First-principles data

CaInSn [P6₃/mmc, #194] by DFT (PBEsol) => bulk modulus 41 GPa
Cu₂HgSiTe₄ [I4̄, #82] by r2SCAN meta-GGA => lattice thermal conductivity in its best direction at 300 K by the Boltzmann equation in r2SCAN 1.94 W/(m K)
Cs₂(NO₃)Cl(011) surface [Pnma, #62] by r2SCAN+rVV10 => ionization energy 5.7 eV
Zn₂GeSiN₄ [I4̄, #82], temperature: 300, carriers: electrons, doping: 19 by r2SCAN's bands with HSE06's correction to the gap (with spin-orbit coupling) => calculated band gap with spin-orbit coupling 3.98 eV
PrBiO₃ [R3c, #161] by a model fitted to full electron-phonon transport (PBEsol, on bands fitted to HSE06's) => best power factor with electrons, as a mean over directions, by a model fitted to full matrix elements 6.3 μW/(cm K²)
ScSe₂ [C2/m, #12] by r2SCAN meta-GGA => lattice thermal conductivity in its best direction at 300 K by the Boltzmann equation in r2SCAN 7.65 W/(m K)
Au₂InGaTe₄ [Pccm, #49] by r2SCAN meta-GGA => net magnetic moment 0.0 μB/atom
HfTi₂Nb₄Mo(112̄0) surface [R3̄m, #166] by r2SCAN meta-GGA => surface energy 2.1 J/m2
LiMgPtCd [F4̄3m, #216] by r2SCAN+rVV10 => bulk modulus 84 GPa
NaInSb₄ [F222, #22] by HSE06 hybrid DFT => calculated band gap 1.4 eV
ScNbMoC₃ [P3m1, #156] by DFT (PBEsol) => bulk modulus 276 GPa
PrHf₂F₁₁ [Ibam, #72] by HSE06 hybrid DFT (remark: 4f levels left out) => calculated least direct gap 9.00 eV
Ca6HfO8 [Fm-3m] by r2SCAN meta-GGA => formation energy -3.4 eV/atom
Ac₃S₄ [I4̄3d, #220], spin-orbit: if heavy by Eliashberg theory (on r2SCAN's linear response, with PBEsol's spin-orbit correction) => coherence length without defects in r2SCAN, with any correction for spin-orbit coupling 3 nm, spread of the superconducting gap over the Fermi surface in r2SCAN, with any correction for spin-orbit coupling 9 %, product of λ and the phonons' mean square energy in r2SCAN, with any correction for spin-orbit coupling 379 meV²
Ga2GeSi5As2 [R-3m] by DFT (PBEsol) => density 3.90 g/cm³, energy above competing phases 41 meV/atom, states at Fermi level 0.00 per eV per atom
Sr₈Ni₇H₂₄ [Pm3̄m, #221], wavelength: 555, thickness: 200 by PBEsol, for the best-conducting or the mean polarisation (remark: above a zero of ε1 at 1.90 eV that is too damped to count) => energy of the lowest plasmon for the best-conducting or the mean polarisation 12.58 eV
K2PdTe [Cmcm] by HSE06 hybrid DFT => calculated least direct gap 1.69 eV, calculated band gap with spin-orbit coupling 1.57 eV, density 4.05 g/cm³, energy above competing phases 3 meV/atom
Lu2W3O12 [Pbcn] by r2SCANh => calculated band gap 6.0 eV
Tl2Ag2TeS [P21/m] by r2SCAN meta-GGA => formation energy -0.3 eV/atom
rock-salt ZrN by r2SCAN meta-GGA => bulk modulus 264 GPa; vs observed: bulk modulus = 248 GPa
HgCdTe2 [P213], (111) surface by r2SCAN meta-GGA => surface energy 0.2 J/m2
Li₁₅MgCu₈Sn₈ [F4̄3m, #216] by r2SCAN meta-GGA => density 5.33 g/cm³, energy above competing phases -3 meV/atom, cohesive energy 2.91 eV/atom, states at Fermi level 0.23 per eV per atom
Hf₂BAs [P6₃/mmc, #194] by r2SCAN meta-GGA => formation energy -1.0 eV/atom
Cd₂SbAs [Pca2₁, #29], temperature: 300 by r2SCAN+rVV10 => lattice thermal conductivity in its best direction at 300 K by the Boltzmann equation in r2SCAN 1.27 W/(m K), mean lattice thermal conductivity with one isotope of each element at 300 K by the Boltzmann equation in r2SCAN 1.10 W/(m K), share of the heat-carrying phonons' scattering that is by four-phonon collisions at 300 K by the Boltzmann equation in r2SCAN 15.0 %, free path beyond which half of the heat is carried at 300 K by the Boltzmann equation in r2SCAN 63.8 nm, lattice thermal conductivity along a at 300 K by the Boltzmann equation in r2SCAN 1.27 W/(m K), lattice thermal conductivity along b at 300 K by the Boltzmann equation in r2SCAN 1.00 W/(m K)
Be₈GeSi₂As₂Se₇ [P4̄m2, #115] by r2SCAN meta-GGA => volume 18 Å³/atom
Cu2GaAlSe4 [P2221] by r2SCAN meta-GGA => bulk modulus 71 GPa
FeAlN2 [Pna21] by r2SCAN meta-GGA => net magnetic moment 0.0 μB/atom
Zr₈Tc [P1̄, #2], spin polarisation off by r2SCAN meta-GGA => density 6.90 g/cm³, cohesive energy 5.84 eV/atom, states at Fermi level 1.102 per eV per atom
LuCu₆Ta₇O₂₂ [C2, #5], temperature: 300 by r2SCAN meta-GGA => lattice thermal conductivity along c at 300 K by the Boltzmann equation in r2SCAN 1.90 W/(m K)
LiSb₄Se₄S₄ [F4̄3m, #216] by r2SCAN+rVV10 => net magnetic moment 0.0 μB/atom
SrSn₂P₂(0001) surface [R3̄m, #166] by r2SCAN+rVV10 => surface energy 0.3 J/m2
Sr₄Ga₈Ge₁₅ [R3, #146] by r2SCAN+rVV10 => density 5.45 g/cm³, energy above competing phases -4 meV/atom, cohesive energy 3.78 eV/atom; vs observed: Sr4Ga8Ge15 (type-I clathrate, Pm-3n): density = 5.36 g/cm³